Simulation summary

With r²SCAN, we obtain for NdV2O6(IO3) (Pbcm, orthorhombic) (remark: 4f moments left out) a total magnetic moment per atom of 0.0 Bohr magnetons per atom.

With r²SCAN, we obtain for Na2Be2AsP (P-6m2, hexagonal) a total magnetic moment per atom of 0.0 Bohr magnetons per atom.

Calculations on CdZnSi2As4 (P2221, orthorhombic) with HSE06 yield a total magnetic moment per atom of 0.0 Bohr magnetons per atom.

Calculations on TcAl (P4/mmm, tetragonal) with r²SCAN yield a total magnetic moment per atom of 0.0 Bohr magnetons per atom.

With r2SCAN+D4, we obtain for Hg2SbBr (Pmma, orthorhombic) a total magnetic moment per atom of 0.0 Bohr magnetons per atom.

With r2SCAN+rVV10, we obtain for YGaSi (P-6m2, hexagonal) a total magnetic moment per atom of 0.0 Bohr magnetons per atom.

Calculations on rock-salt LaSb (Fm-3m) with PBEsol yield a total magnetic moment per atom of 0.0 Bohr magnetons per atom.

With r2SCAN+U, we obtain for Ni2CoMnO6 (R3) a total magnetic moment per atom of 0.2 Bohr magnetons per atom.

With r2SCAN+rVV10, we obtain for Pd2Te3Se3 (R-3m, rhombohedral) a total magnetic moment per atom of 0.0 Bohr magnetons per atom.

With r²SCAN, we obtain for Ca3InAs3 (Pnma, orthorhombic) a total magnetic moment per atom of 0.0 Bohr magnetons per atom.

Calculations on CsBePO4 (Pnma) with r2SCAN+rVV10 yield a total magnetic moment per atom of 0.0 Bohr magnetons per atom.

Calculations on BeTiO3 (Amm2, orthorhombic) with r²SCAN yield a total magnetic moment per atom of 0.0 Bohr magnetons per atom.